First-principles data

Compound  Space group  Method  Calculated band gap [eV]
CaGeIn₂  P4/mmm  DFT-HSE06  0.0
Ca2ScPuN4  P2/m  DFT-r2SCAN  0.7
barylite-2O BaBe₂O₇Si₂  -  DFT-r2SCAN  6.6
Cu2ZnO4  Pbcm  DFT-HSE06  1.7
cubic CaZrF6  Fm-3m  DFT-HSE06  9.3
Cs₄F₁₂Ga₂KLi  R3̄m  DFT-HSE06  8.7
Bi₃O₇Os  P2₁  DFT-r2SCAN  0.6
Mg₂S₄Zr  Cmcm  DFT-r2SCAN  0.7